orthorhombic Ba2SrTi3O9 (Amm2) (+1.6% (001) biaxial strain) was studied in DFT-PBEsol (remark: doubtful: the result may have an error that comes from the set-up or the analysis), where its electron effective mass m* equals 0.81 m_e.
orthorhombic Pb3ZrTi2O9 (Pmm2) (+3% (010) biaxial strain) was studied in GLLB-SC (remark: doubtful), where its electron effective mass m* equals 1.66 m_e.
Within revPBE, Si5Ge7N16 (P1) is found to have an electron effective mass m* of 0.45 m_e.
clinoenstatite-type magnesium metagermanate (+3.6% axial strain in the [001] direction) was studied in DFT-r2SCAN, where its electron effective mass m* equals 0.37 m_e.
Zn4Te3S (Cc) (P1 order with 42% unlike pairs) was studied in PW91, where its electron effective mass m* equals 0.09 m_e.
AlB3N4 (Pmm2) (at 3 GPa) was studied in GFN1-xTB (tight binding), where its electron effective mass m* equals 1.14 m_e.
orthorhombic Ba3ZrTi2O9 (Amm2) (+3% (100) biaxial strain) was studied in DFT-PBE, where its electron effective mass m* equals 0.95 m_e.
Within DFT-PBEsol, orthorhombic Na2MgSe2 (Ibam) (+2.4% axial strain in the [001] direction) is found to have an electron effective mass m* of 0.21 m_e.
tetragonal Ag2PbGeSe4 (I-4) was studied in DFT-PBE, where its electron effective mass m* equals 0.47 m_e.
CsPbBrCl2 (P4/mmm) was studied in DFT-PBE, where its electron effective mass m* equals 0.22 m_e.
Within DFT-PBEsol, YInAlN3 (P21) (+3.6% shear strain between [100] and [010]) is found to have an electron effective mass m* of 0.37 m_e.
Within PBE+U, cubic perovskite lead metastannate (Pm-3m) is found to have an electron effective mass m* of 0.23 m_e.
CdMnSeTe (R3m) was studied in PBE+U (remark: not the ground state), where its electron effective mass m* equals 0.09 m_e.
cubic Cs2KSbI6 (Fm-3m) was studied in DFT-r2SCAN, where its electron effective mass m* equals 0.42 m_e.
rhombohedral Cd5Zn2SSe6 (R3m) (+3% (10-10) biaxial strain) was studied in DFT-PBEsol, where its electron effective mass m* equals 0.06 m_e.
KAlZr2O6 (Amm2) was studied in DFT (LDA), where its electron effective mass m* equals 0.61 m_e.
Within GFN1-xTB (tight binding), monoclinic W4SSe7 (Pm) (+1% biaxial (001) strain at constant perpendicular cell length) (remark: doubtful) is found to have an electron effective mass m* of 0.65 m_e.
Within DFT (LDA), B6N5As (R32) is found to have an electron effective mass m* of 0.73 m_e.
tetragonal Sc5In2N7 (I4/mmm) (+2% (110) biaxial strain) was studied in DFT-PBE (remark: doubtful: the gap is so narrow that the bands may be inverted), where its electron effective mass m* equals 0.25 m_e.
Within DFT-r2SCAN, alpha-cadmium(II) sulfate (Pmn21) (+3% (100) biaxial strain) is found to have an electron effective mass m* of 0.45 m_e.
Within DFT-r2SCAN, tetragonal RbAgO (I4/mmm) is found to have an electron effective mass m* of 0.58 m_e.
Ga2AlAs3 (P63mc) was studied in DFT-PBEsol, where its electron effective mass m* equals 0.05 m_e.
CdPtH6 (R-3) was studied in DFT-PBEsol, where its electron effective mass m* equals 0.36 m_e.
Within DFT-PBEsol, SiGe2N4 (P21/m) (+4.5% shear strain between [001] and [010]) is found to have an electron effective mass m* of 0.32 m_e.